Computed values

perovskite KZnF3 (No. 221) by r2SCAN => shear modulus 40 GPa, Young modulus 103 GPa [measured: shear modulus 39.2 GPa (cubic perovskite, 295 K, Hill average of measured single-crystal elastic constants, ultrasonic pulse)]
Sr7Bi16HgO48 (No. 162) by PBEsol => shear modulus 32 GPa, Young modulus 86 GPa
Ba2Ag12In7 (No. 174) by r2SCAN => shear modulus 16 GPa, Young modulus 43 GPa
LaNbO3(TeO3) (No. 2) by r2SCAN => shear modulus 42 GPa, Young modulus 110 GPa
Rb3AuSn4 (No. 59) by r2SCAN => shear modulus 8 GPa, Young modulus 21 GPa
Rh3Zn2Sb (P-3m1) by r2SCAN => shear modulus 51 GPa, Young modulus 139 GPa
FeCu2Al4 (No. 139) by r2SCAN => shear modulus 75 GPa, Young modulus 186 GPa
DyAgO2 (No. 166) by r2SCAN => shear modulus 31 GPa, Young modulus 85 GPa
LaPr3 (No. 139) by r2SCAN => shear modulus 11 GPa, Young modulus 30 GPa
HfTiC (No. 12) by PBEsol => shear modulus 70 GPa, Young modulus 180 GPa
Al2IrO6 (P42/mnm) by r2SCAN => shear modulus 129 GPa, Young modulus 329 GPa
beta-SnF2 (No. 19) by r²SCAN+rVV10 => shear modulus 12 GPa, Young modulus 30 GPa [measured: SnF2 (monoclinic, C2/c): shear modulus 12.06 GPa (single crystal, 293 K, Hill average of single-crystal constants, ultrasonic pulse)]
La2Cu2Ga (No. 71) by r2SCAN => shear modulus 19 GPa, Young modulus 51 GPa
Y5Te3 (Pnma) by r2SCAN => shear modulus 29 GPa, Young modulus 74 GPa
Cs2HoF5 (No. 62) by r²SCAN+rVV10 => shear modulus 17 GPa, Young modulus 46 GPa
Ba3Fe3TaSi2O14 (No. 150) by r²SCAN+U => shear modulus 40 GPa, Young modulus 105 GPa
Cd2ZnSe2S (Cmc21) by r²SCAN+rVV10 => shear modulus 19 GPa, Young modulus 52 GPa
In26AlP27 (No. 216) by r²SCAN+rVV10 => shear modulus 34 GPa, Young modulus 89 GPa
La2Ni4ZnSi3 (No. 115) by r2SCAN => shear modulus 45 GPa, Young modulus 121 GPa
Cd(SH)Cl (No. 186) by r²SCAN+rVV10 => shear modulus 7 GPa, Young modulus 19 GPa
CoIn11Mo12O48 (Cm) by r²SCAN+U => shear modulus 80 GPa, Young modulus 212 GPa
Ni3V2O8 (Cmce) by r²SCAN+U => shear modulus 71 GPa, Young modulus 182 GPa
LaMn2P2 (No. 139) by r2SCAN => shear modulus 40 GPa, Young modulus 102 GPa
Na2ZnSe2 (No. 72) by r2SCAN => shear modulus 13 GPa, Young modulus 34 GPa